* NbZrCN (P4/mmm), -0.5% uniaxial deformation along [001]: vdW-DF-cx density of states within about 0.2 eV of the Fermi energy 0.361 states/eV per atom, mean carrier speed at the Fermi energy 7.807 10⁵ m/s, energy difference ΔE with respect to the unstrained lattice 0.607 meV/atom, σ (uniaxial, tension positive) -3.246 GPa
* CuAu-ordered GaInSb₂: RPBE heat of formation -0.2 eV/atom